Computed values

InBAl4P2Sb4 (Pmm2, #25) (superlattice with 1/1 periodicity) was studied in DFT-r2SCAN, where its calculated energy gap equals 0.0 eV.

BaCaZn2Bi2H2 (Pm, #6) (superlattice with 2/2 periodicity) was studied in r2SCANh, where its calculated energy gap equals 1.2 eV.

CsKGa2Pb2 (P4mm) was studied in r2SCAN+D3(BJ), where its calculated energy gap equals 0.0 eV.

ZrTiSe2S2 (Pm, #6) (superlattice with 1/1 periodicity) was studied in r2SCAN+D3(BJ), where its calculated energy gap equals 0.2 eV.

BaSi2 (P6/mmm, #191) was studied in optPBE-vdW, where its calculated energy gap equals 0.0 eV. When BaSi2 (orthorhombic, BaSi2 type, Pnma) is measured, the band gap is 1.3 eV (300 K, indirect; one of two listed values).

KBaP (F-43m, #216) was studied in DFT-HSE06, where its calculated energy gap equals 1.8 eV.

Within DFT-r2SCAN, Fe6ScAlN (P4mm, #99) (superlattice with 1/1 periodicity) is found to have a calculated energy gap of 0.0 eV.

Within DFT (LDA), Hf4RuRh3 (Amm2, #38) is found to have a calculated energy gap of 0.0 eV.

Within DFT-HSE06, NaLaNiCuAs2 (P-6m2, #187) (superlattice with 2/2 periodicity) is found to have a calculated energy gap of 0.0 eV.

AgInS2 (R-3m) was studied in DFT-PBEsol, where its calculated energy gap equals 0.0 eV. In experiments on AgInS2 (phase not stated), the band gap is 1.9 eV (300 K, thermal gap).

Within rSCAN, Ba2TaNbO6 (Pmma, #51) (superlattice with 2/2 periodicity) is found to have a calculated energy gap of 0.0 eV.

MgCdTeSe (P4/mmm) (3 + 3 superlattice) was studied in TM, where its calculated energy gap equals 0.0 eV.

Within DFT-HSE06, CsRb3Pt2Sb4 (Amm2, #38) is found to have a calculated energy gap of 1.2 eV.

TaNbCo8Cu2 (P-4m2, #115) (superlattice with 2/2 periodicity) was studied in DFT-r2SCAN, where its calculated energy gap equals 0.0 eV.

Within DFT-PBEsol, Ag4SiGeS2Te4 (Cm) (2 + 2 superlattice) is found to have a calculated energy gap of 0.0 eV.

TaRhCuNi3 (R3m, #160) was studied in OFR2, where its calculated energy gap equals 0.0 eV.

Ag2Zn2InGa (Pm, #6) was studied in r2SCAN+SOC, where its calculated energy gap equals 0.0 eV.

alpha-AgGaO2 (R-3m) was studied in r2SCANh, where its calculated energy gap equals 1.9 eV. As measured, it has a band gap of 2.38 eV (α, delafossite).

Ti2Cr (I4/mmm) was studied in DFT-PBEsol, where its calculated energy gap equals 0.0 eV.

Y2PdAl (Amm2, #38) was studied in DFT-HSE06, where its calculated energy gap equals 0.0 eV.

MgZnC (R-3m, #166) (superlattice with 4/4 periodicity) was studied in mTASK, where its calculated energy gap equals 0.5 eV.

TaSe2 (R-3m, #166) was studied in HSE06+D3(BJ), where its calculated energy gap equals 0.0 eV. In the lab, TaSe2 (phase not stated) shows a band gap of 0 eV (a metal, no gap).

Within HSE12, ScAgCuIn (F-43m, #216) is found to have a calculated energy gap of 0.0 eV.

Within DFT-HSE06, Ti4CrMoCo2 (P4/mmm, #123) (superlattice with 1/1 periodicity) is found to have a calculated energy gap of 0.0 eV.

Zr2Sn2S5Se2Te (P3m1) (2 + 2 superlattice) was studied in BEEF-vdW, where its calculated energy gap equals 0.0 eV.

Within DFT-r2SCAN, Ti2ON (P4/mmm, #123) is found to have a calculated energy gap of 0.0 eV.

Within AM05, Sc4Au2TlCd (P4/mmm) (1 + 1 superlattice) is found to have a calculated energy gap of 0.0 eV.

Within optB88-vdW, SiGeO4 (P2221) (2 + 2 superlattice) is found to have a calculated energy gap of 4.7 eV.

CsKCAs2 (C2/m) (2 + 2 superlattice) was studied in DFT (LDA), where its calculated energy gap equals 1.2 eV.

Within vdW-DF2, Pd3Ag2Sb (Cmmm, #65) is found to have a calculated energy gap of 0.0 eV.

CoNiGa2 (P4/mmm) (2 + 2 superlattice) was studied in WC, where its calculated energy gap equals 0.0 eV.

Within DFT-PBEsol, Cr3Si-type Mo3Pt is found to have a calculated energy gap of 0.0 eV. Experimentally, Mo3Pt (Pm-3n) has a band gap of 0 eV (A15, a metal, no gap).